Computed values

HISS predicts that interstitial H near the interface of SiO2 on Si(110) (2.2 Å into the Si from interface 1, bonded to 2 Si at charge +1, bonded to 1 Si at charge -1) (remark: one site in one model; the same calculation in HSE06 missed its lab check) has an effective electron correlation energy, U_eff, of the defect in charge state 0 of -0.57 eV.

TASK gives interstitial C near the interface of SiO2 on the polar faces of 4H-SiC (1.0 Å into the amorphous SiO2 from interface 1, the Si face, (0001), of 4H-SiC against SiO2, bonded to 1 H + 1 O + 1 Si at charge +2, bonded to 1 O + 3 Si at charge -2) (remark: one site in one model; includes a wider rearrangement of the stack; the defect moves or rebonds away from this site; the same calculation in HSE06 missed its lab check) an effective electron correlation energy, U_eff, of the defect in charge state 0 of 4.76 eV and an effective electron correlation energy, U_eff, of the defect in charge state -1 of -1.06 eV.

HSE06 gives nitrogen substituting for oxygen in amorphous indium gallium oxide with In:Ga = 2:1 (at an O site originally bonded to Ga at 1.92 Å, Ga at 1.94 Å, In at 2.06 Å) (remark: a learned potential made the glass; not checked against measurements, and a related check on crystals missed; a single hole may be bound too weakly; one site in one model) a correlation energy U of -0.38 eV.

DD-PBE0 predicts that an interstitial O2 molecule in amorphous InGaZnO4 (cooled at 3 K/ps) (at a site beside a void where it rests at charge 0 as a triplet O2 molecule, with O bonded to In at 2.58 Å, and O bonded to no metal) (remark: a learned potential made the glass; not checked against measurements, and a related check on crystals missed; one site in one model) has a correlation energy U of 0.29 eV.

TASK gives an O vacancy near the interface of amorphous HfO2 on amorphous InGa3Zn2O8 (2.6 Å into the amorphous InGa3Zn2O8 from interface 2, at a site bonded to 1 Ga + 1 In + 1 Zn) (remark: one site in one model; not converged with the cell's size; a lower structure may be missing; the same calculation in HSE06 missed its lab check) an effective electron correlation energy, U_eff, of the defect in charge state +1 of -1.54 eV.

DD-PBE0 predicts that interstitial oxygen in amorphous indium zinc oxide (In:Zn = 1:3) (at a site where it rests at charge 0 as a peroxide ion, with O bonded to Zn at 1.94 Å, In at 2.17 Å, and O bonded to Zn at 1.98 Å, In at 2.24 Å, In at 2.63 Å) (remark: a learned potential made the glass; not checked against measurements, and a related check on crystals missed; a single hole may be bound too weakly; one site in one model; includes a lasting rearrangement of the glass) has a correlation energy U of -0.88 eV.

r2SCAN gives a peroxo species hosting self-trapped holes (charge state +2) in the amorphous phase of Ga2O3 (on atoms within a few Å of an O site at the top of the valence band, originally bonded to Ga at 1.87 Å, Ga at 1.98 Å, Ga at 2.07 Å) (remark: a learned potential made the glass; not checked against measurements, and a related check on crystals missed; a single hole may be bound too weakly; one site in one model) a correlation energy U of -0.11 eV.

DD-PBE0 predicts that interstitial O2 in a-InGaZnO with In:Ga:Zn = 2:1:1 (at a site beside a void where it rests at charge 0 as a triplet O2 molecule, with O bonded to no metal, and O bonded to Zn at 2.38 Å, In at 2.63 Å) (remark: a learned potential made the glass; not checked against measurements, and a related check on crystals missed; one site in one model) has a correlation energy U of -0.26 eV.

DD-PBE0 predicts that interstitial O2 in a-InGaZnO with In:Ga:Zn = 3:1:1 (at a site beside a void where it rests at charge 0 as a triplet O2 molecule, with O bonded to In at 2.59 Å, and O bonded to no metal) (remark: a learned potential made the glass; not checked against measurements, and a related check on crystals missed; one site in one model; includes a lasting rearrangement of the glass) has a correlation energy U of 0.37 eV.

HSE06+D3(BJ) predicts that an O vacancy in the near-interface region of amorphous HfO2 on a single MoS2 layer (4.2 Å into the amorphous HfO2 from interface 1, at a site bonded to 3 Hf) (remark: one site in one model; a lower structure may be missing; this method missed its lab check) has an effective electron correlation energy, U_eff, of the defect in charge state +1 of -0.03 eV.

HISS predicts that a Si dangling bond (backed by one Ge, one O and one Si) near the interface of HfO2/SiO2 on Si0.75Ge0.25(001) strained to Si (0.6 Å into the Si0.75Ge0.25 from interface 1, the upper (001) face of Si0.75Ge0.25 against SiO2) (remark: one site in one model; the same calculation in HSE06 failed its lab check on Si and SiC) has an effective electron correlation energy, U_eff, of the defect in charge state 0 of 1.10 eV.

HSE06 (relaxed in HSE06) predicts that an O-O dimer formed by self-trapped holes (peroxide, defect charge +2) in an amorphous oxide with cation ratio In:Ga:Zn = 5:1:3 (mean over sites at the top of the valence band) (remark: a learned potential made the glass; not checked against measurements, and a related check on crystals missed) has a correlation energy U of -0.50 eV.

r2SCAN gives nitrogen incorporated in place of oxygen in an amorphous oxide of In, Ga and Zn in the atomic ratio 1:3:2 (at an O site originally bonded to Ga at 1.84 Å, Zn at 1.98 Å, Ga at 2.01 Å, Zn at 2.16 Å) (remark: a learned potential made the glass; not checked against measurements, and a related check on crystals missed; a single hole may be bound too weakly; one site in one model) a correlation energy U of -0.44 eV.

HSE06 gives O interstitial in amorphous In-Ga-Zn-O (In:Ga:Zn = 5:1:6) (at a site where it rests at charge 0 as a peroxide ion, with O bonded to Zn at 2.04 Å, In at 2.22 Å, and O bonded to In at 2.36 Å, In at 2.44 Å, In at 2.47 Å) (remark: a learned potential made the glass; not checked against measurements, and a related check on crystals missed; a single hole may be bound too weakly; one site in one model; includes a lasting rearrangement of the glass) a correlation energy U of -0.98 eV.

HSE06 gives nitrogen incorporated in place of oxygen in an amorphous oxide of In, Ga and Zn in the atomic ratio 2:2:1 (at an O site originally bonded to In at 2.12 Å, Zn at 2.13 Å, In at 2.19 Å, In at 2.25 Å) (remark: a learned potential made the glass; not checked against measurements, and a related check on crystals missed; a single hole may be bound too weakly; one site in one model) a correlation energy U of -0.63 eV.

DD-PBE0 predicts that nitrogen substituting for oxygen in amorphous gallium zinc oxide with Ga:Zn = 2:1 (at an O site originally bonded to Ga at 1.83 Å, Ga at 1.94 Å, Zn at 2.09 Å) (remark: a learned potential made the glass; not checked against measurements, and a related check on crystals missed; a single hole may be bound too weakly; one site in one model; includes a lasting rearrangement of the glass) has a correlation energy U of 0.44 eV.

HSE06 gives V_O near the GeO2/Ge(001) interface (0.1 Å into the amorphous GeO2 from interface 2, at a site bonded to 2 Ge) (remark: one site in one model; this method missed its lab check) an effective electron correlation energy, U_eff, of the defect in charge state -1 of -1.27 eV.